3C-SiC, Sn_Si center, neutral / HSE06 (partly with r2SCAN force constants) + T-matrix (remark: not checked against measurements; from a small supercell, whose images affect the defect strongly) / lowest resonant phonon-scattering frequency (sharp or broad, from the scattering phase shifts) 4.8 THz